Computed values

At the HSE06 level, the (110) surface of AgBi3O4Br2 (Amm2) (3.9 Å film) shows a VBM depth below vacuum of 6.87 eV. At the optPBE-vdW level, a sheet of Ca2MnBr6 (C2/m) (1L) shows a hole effective mass (harmonic mean over directions) of 1.210 m₀ and a maximum site-projected spin moment of 4.419 μ_B. At the DD-RSH-CAM level, a neutral N vacancy defect (v_N) (site 3 of 3) in Ga6N5P (R3) (24 atoms per supercell) (remark: doubtful: the moment doesn't fit the electron count, so bands are partly filled on this k-mesh) shows a calculated largest gap near EF of 1.745 eV, a calculated energy separation between the highest filled and lowest empty states of 0.000 eV, a total spin moment per cell of 0.750 μ_B and a maximum site-projected spin moment of 0.184 μ_B. At the PBEsol level, a neutral Ti-on-Mn antisite (Ti_Mn) in Ti3MnRh2 (P4/mmm) (24-atom supercell, elemental reference states) shows a ΔEf of 1.17 eV. According to SG4, a neutral S vacancy defect (v_S) in MgB2S4 (I4/m) (56 atoms per supercell) has a calculated largest gap near EF of 1.894 eV and a calculated energy separation between the highest filled and lowest empty states of 1.894 eV. At the optB88-vdW level, Rb substituting for Ba (12-fold site) in Ba8Sr6Ir (R-3) (1 in 16) shows a density of electronic states g(E) within roughly 0.4 eV on either side of the Fermi level of 0.954 states/eV per atom. According to r²SCAN, Ba2MoWO6 (Fm-3m) has an average volume per atom of 13.5 Å³ per atom. According to PET-OMat-S (machine-learned potential), Fe3CoPtNi (P4mm) has a ΔHf of -0.07 eV/atom.